Calculated properties

r²SCAN+rVV10 predicts that MnFeAl intermetallic (P4/nmm, tetragonal) has a principal plasma energy ratio ħω_p,mid/ħω_p,max of 1, a total solar absorptance of a smooth, flat surface of 41 %, a visible light transmittance of a film 10 nm thick of 26 %, a plasmonic FOM (−Re ε/Im ε) at 633 nm of 0.20, a reflectivity R(λ = 633 nm) of 58 % and an absolute reflectance anisotropy between polarizations at 633 nm of 11 points. r²SCAN+rVV10 gives scandium oxide (Sc₄O) (Cmce, orthorhombic) a principal plasma energy ratio ħω_p,mid/ħω_p,max of 0.86, a total solar absorptance of a smooth, flat surface of 51 %, a visible light transmittance of a film 10 nm thick of 34 %, a plasmonic FOM (−Re ε/Im ε) at 633 nm of 0.00, a reflectivity R(λ = 633 nm) of 49 % and an absolute reflectance anisotropy between polarizations at 633 nm of 6 points. r²SCAN gives niobium telluride (Nb₂Te) (C2/m, monoclinic) a principal plasma energy ratio ħω_p,mid/ħω_p,max of 0.99, a total solar absorptance of a smooth, flat surface of 43 %, a visible light transmittance of a film 10 nm thick of 21 %, a plasmonic FOM (−Re ε/Im ε) at 633 nm of 0.00, a reflectivity R(λ = 633 nm) of 55 % and an absolute reflectance anisotropy between polarizations at 633 nm of 5 points. r²SCAN predicts that Sc₄CP₂ (Pbam, orthorhombic) has a principal plasma energy ratio ħω_p,mid/ħω_p,max of 0.90, a total solar absorptance of a smooth, flat surface of 65 %, a visible light transmittance of a film 10 nm thick of 41 %, a plasmonic FOM (−Re ε/Im ε) at 633 nm of 0.00, a reflectivity R(λ = 633 nm) of 32 % and an absolute reflectance anisotropy between polarizations at 633 nm of 10 points. r²SCAN predicts that CaCdSn intermetallic (P6̄2m, hexagonal) (remark: only rough, in a semimetal) has a principal plasma energy ratio ħω_p,mid/ħω_p,max of 1. r²SCAN predicts that La₂CoSn₄ intermetallic (Amm2, orthorhombic) has a principal plasma energy ratio ħω_p,mid/ħω_p,max of 0.53, a total solar absorptance of a smooth, flat surface of 47 %, a visible light transmittance of a film 10 nm thick of 25 %, a plasmonic FOM (−Re ε/Im ε) at 633 nm of 0.00, a reflectivity R(λ = 633 nm) of 52 % and an absolute reflectance anisotropy between polarizations at 633 nm of 5 points. r²SCAN predicts that Hf₄IrTl intermetallic (P4/mmm, tetragonal) has a principal plasma energy ratio ħω_p,mid/ħω_p,max of 1, a total solar absorptance of a smooth, flat surface of 45 %, a visible light transmittance of a film 10 nm thick of 18 %, a plasmonic FOM (−Re ε/Im ε) at 633 nm of 0.00, a reflectivity R(λ = 633 nm) of 52 % and an absolute reflectance anisotropy between polarizations at 633 nm of 7 points. r²SCAN gives NiCuAl intermetallic (Cmcm, orthorhombic) a principal plasma energy ratio ħω_p,mid/ħω_p,max of 0.79, a total solar absorptance of a smooth, flat surface of 34 %, a visible light transmittance of a film 200 nm thick of 0.00 %, a plasmonic FOM (−Re ε/Im ε) at 555 nm of 0.61, a reflectivity R(λ = 555 nm) of 56 % and an absolute reflectance anisotropy between polarizations at 555 nm of 6 points.